Computed values

TiTa2NiAl8 [Fmmm, orthorhombic], Fmmm atomic arrangement with 80% mixed pairs / PET-OMat-S (machine-learned potential) / ΔHf: -0.26 eV per atom
HfIr6Sn [P4/mmm, tetragonal] / HSE06 hybrid DFT (remark: doubtful: it includes the strain energy of another functional's geometry) / ΔHf: -0.57 eV per atom
HfGeO4 [Pc, monoclinic] / SevenNet-0 (machine-learned potential) / ΔHf: -2.59 eV per atom
Al7PN2Sb4 [R3m, rhombohedral] / PET-OMAD-S (machine-learned potential) / ΔHf: -0.10 eV per atom
Ca3MgZn2N2Bi2 [Pm] / r²SCAN+D4 (remark: doubtful: it includes the strain energy of another functional's geometry) / ΔHf: -0.67 eV per atom
Nb5MoRu4 [P4/mmm, tetragonal] / r2SCAN meta-GGA / ΔHf: -0.25 eV per atom
HfTi2Cr2N5 [R3m, rhombohedral], R3m atomic arrangement with 30% mixed pairs / MACE-MPA-0 (machine-learned potential) (remark: not the ground state) / ΔHf: -1.23 eV per atom
MgNiN [P4/mmm, tetragonal] / DFT (PBEsol) / ΔHf: -0.46 eV per atom
HfPdFeGa [F-43m, cubic] / MACE-MPA-0 (machine-learned potential) (remark: not the ground state) / ΔHf: -0.44 eV per atom
FePt3Cu2 [P4/mmm, tetragonal] / r2SCAN meta-GGA / ΔHf: -0.23 eV per atom
C13H17F2N5O2Pt [P-1, triclinic] / rVV10 / ΔHf: -0.30 eV per atom
TiVCr [Imma] / OFR2 (remark: doubtful: it includes the strain energy of another functional's geometry) / ΔHf: 0.22 eV per atom